Q: What does DFT-r2SCAN give for In6Ag12Mg in #148?
A: The states at the Fermi level per eV per atom of its element (Ag 4d) is 0.050, the states at the Fermi level per eV per atom of its element (In 5s) is 0.094 and the states at the Fermi level per eV per atom of its element (In 5p) is 0.58.

Q: What does DFT-r2SCAN give for Ir2PrGe2 in #129?
A: The states at the Fermi level per eV per atom of its element (Pr 5d) is 0.67, the states at the Fermi level per eV per atom of its element (Ir 5d) is 0.46, the states at the Fermi level per eV per atom of its element (Ge 4s) is 0.044 and the states at the Fermi level per eV per atom of its element (Ge 4p) is 0.34.

Task: estimate the DFT-r2SCAN result for Y5Ni2 in C2/c.
Answer: states at the Fermi level per eV per atom of its element (Y 4d) 1.14 and states at the Fermi level per eV per atom of its element (Ni 3d) 0.35

Q: What does DFT-r2SCAN give for Pu2Pt2Sn in P4/mbm?
A: The states at the Fermi level per eV per atom of its element (Pu 6d) is 0.49, the states at the Fermi level per eV per atom of its element (Pu 5f) is 1.93, the states at the Fermi level per eV per atom of its element (Pt 5d) is 0.16, the states at the Fermi level per eV per atom of its element (Sn 5s) is 0.034 and the states at the Fermi level per eV per atom of its element (Sn 5p) is 0.38.

Q: What does DFT-r2SCAN give for IrPtSr2N2 in #47?
A: The states at the Fermi level per eV per atom of its element (Sr 4d) is 0.16, the states at the Fermi level per eV per atom of its element (Pt 5d) is 0.35, the states at the Fermi level per eV per atom of its element (Ir 5d) is 0.40 and the states at the Fermi level per eV per atom of its element (N 2p) is 0.25.

Task: estimate the r2SCAN+rVV10 result for V2CrTe2Se4 in #7.
Answer: states at the Fermi level per eV per atom of its element (Cr 3d) 0.14, states at the Fermi level per eV per atom of its element (V 3d) 0.54, states at the Fermi level per eV per atom of its element (Te 5s) 0.003, states at the Fermi level per eV per atom of its element (Te 5p) 0.28 and states at the Fermi level per eV per atom of its element (Se 4p) 0.045

Q: What does DFT-r2SCAN give for LaScSi3 in Cmcm?
A: The states at the Fermi level per eV per atom of its element (La 5d) is 0.40, the states at the Fermi level per eV per atom of its element (La 4f) is 0.13, the states at the Fermi level per eV per atom of its element (Sc 3d) is 0.59 and the states at the Fermi level per eV per atom of its element (Si 3p) is 0.22.

Task: estimate the DFT-r2SCAN result for AlZn6Cu2 in #12.
Answer: states at the Fermi level per eV per atom of its element (Cu 3d) 0.063, states at the Fermi level per eV per atom of its element (Zn 3d) 0.006 and states at the Fermi level per eV per atom of its element (Al 3p) 0.31

Task: estimate the DFT-r2SCAN result for La4Ni2In5 in P2/m.
Answer: states at the Fermi level per eV per atom of its element (La 5d) 0.90, states at the Fermi level per eV per atom of its element (La 4f) 0.10, states at the Fermi level per eV per atom of its element (Ni 3d) 0.29, states at the Fermi level per eV per atom of its element (In 5s) 0.044 and states at the Fermi level per eV per atom of its element (In 5p) 0.49

Q: What does DFT-r2SCAN give for AgPtSr3 in #14?
A: The states at the Fermi level per eV per atom of its element (Sr 4d) is 0.52, the states at the Fermi level per eV per atom of its element (Pt 5d) is 0.098 and the states at the Fermi level per eV per atom of its element (Ag 4d) is 0.021.

Task: estimate the DFT-r2SCAN result for Pt3Ni2 in #2.
Answer: states at the Fermi level per eV per atom of its element (Ni 3d) 0.95 and states at the Fermi level per eV per atom of its element (Pt 5d) 0.63

Q: What does DFT-r2SCAN give for Pt6MnNb in #123?
A: The states at the Fermi level per eV per atom of its element (Nb 4d) is 0.35, the states at the Fermi level per eV per atom of its element (Mn 3d) is 0.12 and the states at the Fermi level per eV per atom of its element (Pt 5d) is 0.51.

Task: estimate the r2SCAN+rVV10 result for Cr2Tl2GeTe6 in #12.
Answer: states at the Fermi level per eV per atom of its element (Tl 6s) 0.14, states at the Fermi level per eV per atom of its element (Tl 6p) 0.073, states at the Fermi level per eV per atom of its element (Cr 3d) 0.19, states at the Fermi level per eV per atom of its element (Ge 4s) 0.19, states at the Fermi level per eV per atom of its element (Ge 4p) 0.045 and states at the Fermi level per eV per atom of its element (Te 5s) 0.006

Q: What does DFT-r2SCAN give for In9Ir2 in #14?
A: The states at the Fermi level per eV per atom of its element (Ir 5d) is 0.26, the states at the Fermi level per eV per atom of its element (In 5s) is 0.062 and the states at the Fermi level per eV per atom of its element (In 5p) is 0.19.

Task: estimate the DFT-r2SCAN result for Sc4IrPd2Ag in R-3m.
Answer: states at the Fermi level per eV per atom of its element (Sc 3d) 0.54, states at the Fermi level per eV per atom of its element (Ir 5d) 0.22, states at the Fermi level per eV per atom of its element (Pd 4d) 0.20 and states at the Fermi level per eV per atom of its element (Ag 4d) 0.053

Q: What does DFT-r2SCAN give for Al4NiHo in #63?
A: The states at the Fermi level per eV per atom of its element (Ho 5d) is 0.51, the states at the Fermi level per eV per atom of its element (Ni 3d) is 0.27 and the states at the Fermi level per eV per atom of its element (Al 3p) is 0.21.

Q: What does DFT-r2SCAN give for PtW in #51?
A: The states at the Fermi level per eV per atom of its element (W 5d) is 0.67 and the states at the Fermi level per eV per atom of its element (Pt 5d) is 0.43.

Q: What does DFT-r2SCAN give for Sr2ZnIn2 in C2/m?
A: The states at the Fermi level per eV per atom of its element (Sr 4d) is 0.62, the states at the Fermi level per eV per atom of its element (Zn 3d) is 0.010, the states at the Fermi level per eV per atom of its element (In 5s) is 0.031 and the states at the Fermi level per eV per atom of its element (In 5p) is 0.94.

Q: What does DFT-r2SCAN give for Au2Th in #191?
A: The states at the Fermi level per eV per atom of its element (Th 6d) is 0.83, the states at the Fermi level per eV per atom of its element (Th 5f) is 0.28 and the states at the Fermi level per eV per atom of its element (Au 5d) is 0.053.

Q: What does DFT-r2SCAN give for CoPt9Al2 in P4/mmm?
A: The states at the Fermi level per eV per atom of its element (Co 3d) is 0.42, the states at the Fermi level per eV per atom of its element (Pt 5d) is 0.76 and the states at the Fermi level per eV per atom of its element (Al 3p) is 0.086.

Q: What does DFT-r2SCAN give for TiMn3Mg2S8 in #12?
A: The states at the Fermi level per eV per atom of its element (Mn 3d) is 0.33, the states at the Fermi level per eV per atom of its element (Ti 3d) is 0.30 and the states at the Fermi level per eV per atom of its element (S 3p) is 0.20.

Task: estimate the DFT-r2SCAN result for InNi4Sr2Sb3 in #115.
Answer: states at the Fermi level per eV per atom of its element (Sr 4d) 0.44, states at the Fermi level per eV per atom of its element (Ni 3d) 0.67, states at the Fermi level per eV per atom of its element (In 5s) 0.061, states at the Fermi level per eV per atom of its element (In 5p) 0.44, states at the Fermi level per eV per atom of its element (Sb 5s) 0.029 and states at the Fermi level per eV per atom of its element (Sb 5p) 0.41

Task: estimate the DFT-r2SCAN result for Ni4Ga3Al in R3.
Answer: states at the Fermi level per eV per atom of its element (Ni 3d) 0.37, states at the Fermi level per eV per atom of its element (Ga 4s) 0.040, states at the Fermi level per eV per atom of its element (Ga 4p) 0.20 and states at the Fermi level per eV per atom of its element (Al 3p) 0.18

Task: estimate the DFT-r2SCAN result for YbIr3B2 in P6/mmm.
Answer: states at the Fermi level per eV per atom of its element (Yb 5d) 0.22, states at the Fermi level per eV per atom of its element (Yb 4f) 3.52, states at the Fermi level per eV per atom of its element (Ir 5d) 0.18 and states at the Fermi level per eV per atom of its element (B 2p) 0.062